First-principles data

* Al4Fe5Cr (space group P4/mmm): AM05 average DOS within approximately ±0.2 eV of the Fermi level 1.156 states/eV per atom, spin polarization P close to the Fermi level 3.95 %, maximum site-projected spin moment 0.655 μ_B
* Mg2CuScS4 (space group I-42m): MACE-MPA-0 (machine-learned potential) G_Hill 16.60 GPa, polycrystalline Young's modulus (Hill) 45.54 GPa, C11 69.78 GPa, C12 51.22 GPa, C13 53.53 GPa, C33 76.84 GPa
* AlB3N3P (space group P-6m2): r²SCANh computed Eg 1.14 eV
* Ca2PdAu3Cd2 (space group P3m1), on the lattice of Ca2PdAu3In2: hybrid DFT (HSE06) average DOS within approximately ±0.2 eV of the Fermi level 0.388 states/eV per atom
* Nb4Li4SO7 (space group Cm): CHGNet 0.3.0 (machine-learned potential) volume per atom 10.9 Å³/atom
* MoPbF6 (space group P312): DFT (r2SCAN) volume per atom 17.0 Å³/atom
* PtSn2S3Se3 (space group P3m1), -1.6% (0001) biaxial strain: SCAN0 computed Eg 2.01 eV
* RuCrV4 (space group P4/mmm), at the lattice parameters of V4WRu: DFT (r2SCAN) average DOS within approximately ±0.2 eV of the Fermi level 0.678 states/eV per atom
* YPb2 (space group Cmcm): AM05 average DOS within approximately ±0.2 eV of the Fermi level 0.505 states/eV per atom
* Al5PtNi2Co2 (space group P2/m): DFT (r2SCAN) ⟨dNN⟩ (Pt site, 14-fold coordination) 2.718 Å
* AlB2-type yttrium disilicide, uniaxial [0001] strain of -1%: DFT (r2SCAN) average DOS within approximately ±0.2 eV of the Fermi level 0.554 states/eV per atom, mean Fermi speed 7.380 10⁵ m/s, elastic strain energy 0.796 meV/atom, uniaxial tensile stress (negative in compression) -1.234 GPa
* GaTi3Mn2S8 (space group R-3m): PBEsol+DMFT (remark: not the ground state) largest persistent d-electron local moment in the paramagnet 4.275 μ_B, max. instantaneous d moment 4.346 μ_B